First-principles data

Task: estimate the DFT (PBEsol) result for a neutral chlorine interstitial in RbNiInCl6 (P312) (27-atom supercell, elemental reference states).
Answer: E_form 0.6 eV

Q: What does PET-OMat-S+D3(BJ) (machine-learned potential) give for a zinc dopant on a gold site in LiAuP2 (Cc) (substitution level 1/10)?
A: The energy of substitution is 0.5 eV.

Q: What does DFT-LDA give for Ge substituting for Al in AlSBr (C2/m) (1 in 12) (remark: doubtful: it includes the strain energy of another functional's geometry)?
A: The energy of substitution is 3.0 eV.

Q: What does PBEsol+D3(BJ) give for In3Al2P3Sb2 (Cm)?
A: The theoretical energy gap is 0.4 eV.

Task: estimate the OFR2 result for Pt3Sb2 (Ibam) (remark: doubtful: it includes the strain energy of another functional's geometry).
Answer: E_form -0.4 eV/atom

Task: estimate the DFT-LDA result for a cadmium dopant on an aluminum site in Sr3Al2As4 (C2/c) (substitution level 1/8) (remark: doubtful: it includes the strain energy of another functional's geometry).
Answer: energy of substitution 1.4 eV

Task: estimate the r2SCAN+rVV10 result for a germanium dopant on a cobalt site in CuCoGaO4 (Imma) (substitution level 1/4) (remark: not the ground state).
Answer: energy of substitution -1.8 eV

Task: estimate the r2SCAN meta-GGA result for the Cs2CuAuI6 (1 0 0) surface (I4/mmm) (4.0 Å thick film).
Answer: theoretical energy gap 0.2 eV

Q: What does HSE06 hybrid DFT give for a chromium dopant on an iron site in BaLa2FeS5 (I4/mcm) (substitution level 1/4)?
A: The theoretical largest spacing between adjacent energy levels near the Fermi level is 1.530 eV, the theoretical HOMO-LUMO energy gap ΔEHL is 1.530 eV, the total spin magnetic moment of the cell is 16 μ_B and the largest on-site spin moment is 3.463 μ_B.

Task: estimate the r2SCAN+D3(BJ) result for InGaAl2B2Sb6 (P1).
Answer: mean atomic volume 26 Å³ per atom

Task: estimate the r2SCAN+rVV10 result for an antimony dopant on a selenium site (6-fold site) in Ge2Se3 (R-3m) (substitution level 1/21).
Answer: energy of substitution 0.7 eV

Q: What does DFT (PBEsol) give for a neutral vacant phosphorus site (site 1 of 2) in In2NP (P3m1) (32-atom supercell, elemental reference states)?
A: The E_form is 0.9 eV.

Q: What does HSE06 hybrid DFT give for the CrAlF6 (11-20) surface (R-3) (5.0 Å thick film)?
A: The net magnetization is 0.4 μ_B/atom.

Q: What does DFT (PBEsol) give for the Ba3Pd4Zn4 (1 0 0) surface (I-43m) (7.9 Å thick film)?
A: The workfunction is 3.8 eV.

Q: What does vdW-DF3-opt2 give for TiNbSb (I4mm)?
A: The near-Fermi-level density of states (DOS, window half-width ≈ 0.2 eV) is 0.640 states/eV per atom and the mean magnitude of the group velocity on the Fermi surface is 3.570 10⁵ m/s.

Task: estimate the HSE06 hybrid DFT result for the WPd12 (0 0 1) surface (Im-3) (11.0 Å thick film).
Answer: near-Fermi-level density of states (DOS, window half-width ≈ 0.2 eV) 0.466 states/eV per atom

Q: What does DFT-LDA give for the CaCdPb (10-10) surface (P-62m) (6.7 Å thick film) (remark: doubtful)?
A: The near-Fermi-level density of states (DOS, window half-width ≈ 0.2 eV) is 0.645 states/eV per atom.

Task: estimate the HSE06 hybrid DFT result for the (110) surface of Rb2TiBr4I2 (C2/m) (12.4 Å film).
Answer: surface energy per unit area 0.0 J/m2

Q: What does BEEF-vdW give for Co2CuAg4Al (P4mm) (remark: doubtful: it includes the strain energy of another functional's geometry)?
A: The E_mix (ref. Co2Cu5Al and Co2Ag5Al, both Pmm2) is 46.33 meV/atom.

Q: What does HSE06 hybrid DFT give for Ru6Ge2Si (P-62m)?
A: The mean atomic volume is 13 Å³ per atom.

Task: estimate the DFT (PBEsol) result for Ca3WN3 (P6_3/m).
Answer: lowest optical-branch frequency at the BZ center (negative for an imaginary mode) 88.08 cm⁻¹

Q: What does HSE12s give for a (100) thin film of BaPtGa3 (thickness of about 11 Å, with substitution of the outermost Ga by Ge)?
A: The theoretical energy gap is 0.0 eV.

Q: What does BLYP give for the MnRh2Al3 (1 0 1) surface (P4/mmm) (11.2 Å thick film) (remark: doubtful: it includes the strain energy of another functional's geometry)?
A: The surface energy per unit area is 1.7 J/m2.

Q: What does PET-MAD-S 1.6 (machine-learned potential) give for Ba6ZnIn3Ge4 (C2)?
A: The mean atomic volume is 33 Å³ per atom.